Simulation summary

DFT (r2SCAN) predicts that SnCaSr in P63/mmc, No. 194 has an imaginary dielectric function ε2 (interband only) at 3 eV of 8.5 and an imaginary dielectric function ε2 (interband only) at 5 eV of 7.1. DFT (r2SCAN) predicts that Ca2Zn3Al6 in P-62m has an imaginary dielectric function ε2 (interband only) at 0.5 eV of 30, an imaginary dielectric function ε2 (interband only) at 0.75 eV of 34, an imaginary dielectric function ε2 (interband only) at 1 eV of 25, an imaginary dielectric function ε2 (interband only) at 1.25 eV of 22, an imaginary dielectric function ε2 (interband only) at 1.5 eV of 22 and an imaginary dielectric function ε2 (interband only) at 2 eV of 39. DFT (r2SCAN) predicts that SnNi3Y4 in Pmm2, No. 25 has an imaginary dielectric function ε2 (interband only) at 3 eV of 9.6 and an imaginary dielectric function ε2 (interband only) at 5 eV of 5.9. DFT (r2SCAN) predicts that Ga8Zn3Ca3 in Immm, No. 71 has an imaginary dielectric function ε2 (interband only) at 3 eV of 19 and an imaginary dielectric function ε2 (interband only) at 5 eV of 5.1. DFT (r2SCAN) predicts that ZnCu7Ca2 in P-4m2, No. 115 has an imaginary dielectric function ε2 (interband only) at 0.5 eV of 63, an imaginary dielectric function ε2 (interband only) at 0.75 eV of 71, an imaginary dielectric function ε2 (interband only) at 1 eV of 48, an imaginary dielectric function ε2 (interband only) at 1.25 eV of 21, an imaginary dielectric function ε2 (interband only) at 1.5 eV of 16 and an imaginary dielectric function ε2 (interband only) at 2 eV of 7.6. DFT (r2SCAN) gives Ga4CuNi3La2 in P-4m2, No. 115 an imaginary dielectric function ε2 (interband only) at 3 eV of 11 and an imaginary dielectric function ε2 (interband only) at 5 eV of 7.4. DFT (r2SCAN) predicts that Ga9Ni2Ca3 in Immm, No. 71 has an imaginary dielectric function ε2 (interband only) at 3 eV of 17 and an imaginary dielectric function ε2 (interband only) at 5 eV of 7.5. DFT (r2SCAN) predicts that AuMn5S8 in F-43m, No. 216 has an imaginary dielectric function ε2 (interband only) at 0.5 eV of 35, an imaginary dielectric function ε2 (interband only) at 0.75 eV of 12, an imaginary dielectric function ε2 (interband only) at 1 eV of 5.6, an imaginary dielectric function ε2 (interband only) at 1.25 eV of 9.1, an imaginary dielectric function ε2 (interband only) at 1.5 eV of 11 and an imaginary dielectric function ε2 (interband only) at 2 eV of 8.2. r2SCAN+rVV10 predicts that AsSe5 in Cm, No. 8 has an imaginary dielectric function ε2 (interband only) at 0.5 eV of 14, an imaginary dielectric function ε2 (interband only) at 0.75 eV of 15, an imaginary dielectric function ε2 (interband only) at 1 eV of 13, an imaginary dielectric function ε2 (interband only) at 1.25 eV of 8.6, an imaginary dielectric function ε2 (interband only) at 1.5 eV of 7.3 and an imaginary dielectric function ε2 (interband only) at 2 eV of 14. r2SCAN+rVV10 gives Ga2SrAs2 in R-3m, No. 166 an imaginary dielectric function ε2 (interband only) at 0.5 eV of 1.3, an imaginary dielectric function ε2 (interband only) at 0.75 eV of 1.2, an imaginary dielectric function ε2 (interband only) at 1 eV of 1.3, an imaginary dielectric function ε2 (interband only) at 1.25 eV of 1.5, an imaginary dielectric function ε2 (interband only) at 1.5 eV of 1.8 and an imaginary dielectric function ε2 (interband only) at 2 eV of 4.0. DFT (r2SCAN) predicts that AlMg11Ba in C2/m, No. 12 has an imaginary dielectric function ε2 (interband only) at 0.5 eV of 120, an imaginary dielectric function ε2 (interband only) at 0.75 eV of 81, an imaginary dielectric function ε2 (interband only) at 1 eV of 62, an imaginary dielectric function ε2 (interband only) at 1.25 eV of 54, an imaginary dielectric function ε2 (interband only) at 1.5 eV of 39 and an imaginary dielectric function ε2 (interband only) at 2 eV of 17. DFT (r2SCAN) gives Ni8In2P in P4/mmm an imaginary dielectric function ε2 (interband only) at 0.5 eV of 70, an imaginary dielectric function ε2 (interband only) at 0.75 eV of 80, an imaginary dielectric function ε2 (interband only) at 1 eV of 66, an imaginary dielectric function ε2 (interband only) at 1.25 eV of 46, an imaginary dielectric function ε2 (interband only) at 1.5 eV of 32 and an imaginary dielectric function ε2 (interband only) at 2 eV of 17.